DFT results

Ba₃FeOsO₇ [Cm] by r²SCAN+U -> heat of formation -2.3 eV per atom